DFT results

OFR2 run on spinel cadmium aluminum oxide, at 4 GPa finished: theoretical smallest direct gap = 2.965 eV